[rev-vdW-DF2//r²SCAN+rVV10] a-Al2O3 with an areal fluorine density of 7.2×10¹⁴ cm⁻², reaction Al(PMe3)* + 3 F* → Al vacancy + AlF3(PMe3)(g) at a top Al atom (originally bonded to 2 O and 2 F), A = 1.11 nm² per surface cell (remark: not checked against measurements; one patch of a glass that a learned potential made; the surface is metastable, as it has a lower form): ΔE_des of the etch product = 2.76 eV
[HSE06-D3(BJ)//r²SCAN+rVV10] α-AlF3(01-12) at its fivefold site, reaction AlH* + 2 F* → Al vacancy + AlHF2(g) at a top Al atom (originally bonded to 5 F), 1.92 nm² cell (remark: not checked against measurements; a state may be metastable): ΔE_des of the etch product = 4.57 eV
[RPBE//r²SCAN+rVV10] a-HfO2 with an areal fluorine density of 6.7×10¹⁴ cm⁻², reaction Hf(Me2amd)2* + 2 F* → Hf vacancy + HfF2(Me2amd)2(g) (Me2amd = N,N'-dimethylacetamidinate) at a top Hf atom (originally bonded to 5 F and 1 O), A = 1.19 nm² per surface cell (remark: not checked against measurements; a state may be metastable; crowded by its periodic images; one patch of a glass that a learned potential made; the surface is metastable, as it has a lower form): ΔE_des of the etch product = 0.76 eV
[rev-vdW-DF2//r²SCAN+rVV10] amorphous form of ZrF4, reaction Zr(acac)2* + 2 F* → Zr vacancy + ZrF2(acac)2(g) at a top Zr atom (originally bonded to 6 F), A = 1.39 nm² per surface cell (remark: not checked against measurements; a state may be metastable; crowded by its periodic images; one site of one small amorphous model): ΔE_des of the etch product = 2.96 eV
[rev-vdW-DF2//r²SCAN+rVV10] amorphous form of HfF4, reaction HfI2* + 2 F* → Hf vacancy + HfF2I2(g) at a top Hf atom (originally bonded to 6 F), A = 1.39 nm² per surface cell (remark: not checked against measurements; one site of one small amorphous model): ΔE_des of the etch product = 2.10 eV
[r²SCAN+rVV10] (10-14) surface of NiCl2 with one extra NiCl2 unit, reaction Ni(acac)* + Cl* → NiCl(acac)(g) at the added Ni atom (originally bonded to 4 Cl), A = 1.44 nm² per surface cell (remark: not checked against measurements): ΔE_des of the etch product = 1.95 eV
[ωB97M-V//r²SCAN+rVV10] beta-ZrF4 (100), reaction Zr(CF3COO)3* + F* → Zr vacancy + ZrF(CF3COO)3(g) at a top Zr atom (originally bonded to 6 F), A = 1.54 nm² per surface cell (remark: not checked against measurements): ΔE_des of the etch product = 4.84 eV
[ωB97M-V//r²SCAN+rVV10] clean In2O3(111) surface of the bixbyite phase, reaction InCl3(TMEDA)* + 3 H* (on O) → In vacancy holding 3 H + InCl3(TMEDA)(g) (TMEDA = tetramethylethylenediamine) at a top In atom (originally bonded to 5 O), A = 1.78 nm² per surface cell (remark: not checked against measurements; a state may be metastable; the last uptake includes an O atom's return to its site): ΔE_des of the etch product = 3.19 eV
[ωB97M-V//r²SCAN+rVV10] m-ZrO2(-111), clean surface, reaction Zr(acac)4* + 4 H* (on O) → Zr vacancy holding 4 H + Zr(acac)4(g) at a top Zr atom (originally bonded to 6 O), A = 1.33 nm² per surface cell (remark: not checked against measurements; a state may be metastable; crowded by its periodic images): ΔE_des of the etch product = 4.42 eV
[RPBE//r²SCAN+rVV10] fluorinated wurtzite ZnO(10-10), with 11.9 F per nm², reaction Zn(tfac)* + F* → Zn vacancy + ZnF(tfac)(g) (tfac = trifluoroacetylacetonate) at a top Zn atom (originally bonded to 4 F and 1 O), 1.34 nm² cell (remark: not checked against measurements; the surface is metastable, as it has a lower form): ΔE_des of the etch product = 0.16 eV
[RPBE//r²SCAN+rVV10] LaCl3(10-10), reaction La(NH3)* + 3 Cl* → La vacancy + LaCl3(NH3)(g) at a top La atom (originally bonded to 8 Cl), 1.96 nm² cell (remark: not checked against measurements): ΔE_des of the etch product = 1.95 eV